DFT results

hcp hafnium (10-10) surface, 8.2 Å thick / PBE / DOS within ~0.2 eV of E_F: 1.280 states/eV per atom
beta-GaSe (P63/mmc), sheet, 3 layers / PBE+D3(BJ) / cleavage energy E_cl: 0.3 J m-2
Mg2PBr (11-20) surface (R3m), 16.9 Å thick / PBE0@PBE / E_vac − E_CBM: 3.7 eV
Ta2NbC3 (P-6m2), neutral Nb vacancy, 36-atom cell, from the pure elements / PBEsol / formation energy E_f: 4.6 eV
alpha-tin monoxide (P4/nmm), free-standing 2D crystal, layer count 2 / PBE+D3 / ionization potential (IP): 4.5 eV [lab value: SnO (P4/nmm): ionisation energy = 4.65 eV (film, p-type, measured in air, photoelectron spectroscopy in air)]
AuAlAsBr (010) surface (Cc), 18.2 Å thick / PBEsol / calculated bandgap: 1.6 eV
PtSn4 (001) surface (Ccce), 9.6 Å thick / PW91 / DOS within ~0.2 eV of E_F: 0.586 states/eV per atom
Sc3InGa2N6 (Cm), C substituting for N (next to 1 Ga and 5 Sc), 1 in 12 / LDA (remark: doubtful: it includes the strain energy of another functional's geometry) / ΔE_sub: 4.4 eV
PtNiAl2 (100) surface (I4/mmm), 10.4 Å thick / r2SCAN / calculated bandgap: 0.0 eV
GeSi2N4 (Pm), Al-for-Ge substitution (site 1 of 2), 1-in-4 replacement / PBE / a: 7.779 Å / lattice parameter b: 2.980 Å / cell length c: 7.830 Å / mean dopant–neighbour distance over the 4 closest atoms: 1.842 Å / change in cell volume per atom: 0.214 %
La3Sc (Imm2) / PBEsol / E_form: 0.1 eV atom⁻¹
YSeH (11-20) surface (P-6m2), 9.5 Å thick / LAK / E_vac − E_CBM: 3.0 eV
ZrTi2Cr2N5 (R3m), C-for-N substitution (next to 3 Ti and 3 Zr), 20% C doping / PBEsol / a: 3.036 Å / cell length c: 36.14 Å / mean dopant–neighbour distance over the 6 closest atoms: 2.180 Å / change in cell volume per atom: 1.603 %
o-silicon phosphide, free-standing 2D crystal, layer count 2 / PBE+D3(BJ) / ⟨d_NN⟩: 2.264 Å / distance between the outermost atomic planes: 11.37 Å / mean layer spacing: 6.643 Å
La2Al2I (P63/mmc) / r2SCAN / DOS within ~0.4 eV of E_F: 0.419 states/eV per atom
ordered Ga0.5Al0.5Sb (11-20) surface (R3m), 8.7 Å thick / PBEsol / ionization potential (IP): 4.7 eV
CoCuAl2 (010) surface (Pmc21), 10.2 Å thick / SevenNet-0 (machine-learned potential) / γ_surf: 1.6 J m-2
WMoN2 (P3m1), Cl substituting for N (site 3 of 4), 1 in 16 / PBE (remark: doubtful: it includes the strain energy of another functional's geometry) / ΔE_sub: 4.6 eV
ordered LiZnSb0.25P0.75 (P-43m) / PET-MAD-S 1.6 (machine-learned potential) / cell volume per atom: 17 Å³ per atom
GeSb2Se4, As-for-Se substitution (site 4 of 4) in a sheet, 1-in-16 replacement / vdW-DF-C09 (remark: doubtful) / work function: 5.1 eV
1T-CrTe2 (P-3m1), sheet, 3 layers / rVV10 / work function: 5.3 eV
α-gallium nitride (10-10) surface, 11.2 Å thick / PBE / ionization potential (IP): 5.7 eV [lab value: GaN (P63mc): ionisation energy = 7.5 eV (p-type; sum of electron affinity and band gap)]
HfNb2VC4 (R3m), neutral C vacancy defect (next to 3 Hf and 3 Nb), 32-atom simulation cell / PBE / average outward relaxation of the first-neighbor shell around the defect: 0.058 Å / largest displacement of a host atom: 0.070 Å
3R-WS2 (R3m), sheet, 5 layers / SevenNet-0+D3(BJ) (machine-learned potential) / cleavage energy E_cl: 0.5 J m-2